Task: estimate the r²SCAN ΔSCF on r²SCAN+rVV10 geometries result for a surface Al atom (bonded to 6 Ni and 4 Al, and to Br of the adsorbate; level with the adsorbate-free surface's top heavy atom) beside adsorbed atomic Br on pristine NiAl(110) (coverage 1.08 per nm²) (remark: its lab check passed, but had no case like this).
Answer: E$_B$(Al 2p3/2) − E$_B$(substrate Al 2p3/2) 0.39 eV, Al 2p3/2 CLS in the initial-state approximation, relative to the substrate peak 0.54 eV and Al 2p3/2 final-state shift vs. the substrate line -0.15 eV

Task: estimate the PBEsol ΔSCF on r²SCAN+rVV10 geometries result for a surface Al atom (bonded to 6 Ru and 4 Al, and to O of the adsorbate; 0.2 Å below the adsorbate-free surface's top heavy atom) beside intact adsorbed WOCl4 on pristine RuAl(110) (coverage 1.00 per nm²) (remark: its lab check passed, but had no case like this; at best metastable, as a reacted form is lower).
Answer: E$_B$(Al 2p3/2) − E$_B$(substrate Al 2p3/2) 0.41 eV

Task: estimate the r²SCAN ΔSCF on r²SCAN+rVV10 geometries result for an Al atom (bonded to O and 2 C, and to O of the surface) of intact adsorbed AlMe2(OiPr) on am-Al$_2$O$_3$ with a surface OH concentration of 7.2 per nm² (coverage 0.90 per nm²) (remark: not checked against measurements; one small patch, and a learned potential made the glass; the surface is metastable, as it has a lower form; a bond of the surface opens).
Answer: shift in aluminum 2p3/2 binding energy from that of aluminum bonded to O and 2 C in dimethylaluminium isopropoxide vapour -0.83 eV, initial-state part of the Al 2p3/2 shift (relative to Al bonded to O and 2 C in gaseous AlMe2(OiPr)) 0.03 eV and final-state (screening) part of the Al 2p3/2 shift (relative to Al bonded to O and 2 C in gaseous AlMe2(OiPr)) -0.86 eV

Q: What does HSE06 ΔSCF on r²SCAN+rVV10 geometries give for a surface Al atom (bonded to 3 N, and to P of the adsorbate; level with the adsorbate-free surface's top heavy atom) beside intact adsorbed PH3 on pristine AlN(10$\bar{1}$0) (coverage 1.08 per nm²) (remark: its lab check passed, but had no case like this)?
A: The E$_B$(Al 2p3/2) − E$_B$(substrate Al 2p3/2) is 0.45 eV.

Q: What does HSE06 ΔSCF on r²SCAN+rVV10 geometries give for an Al atom (bonded to O and 2 C, and to O of the surface) of intact adsorbed AlMe2(OiPr) on amorphous SiO$_2$ with 4.1 Si-CH$_3$ groups/nm² (coverage 0.69 per nm²) (remark: not checked against measurements; one small patch, and a learned potential made the glass)?
A: The shift in aluminum 2p3/2 binding energy from that of aluminum bonded to O and 2 C in dimethylaluminium isopropoxide vapour is -0.95 eV.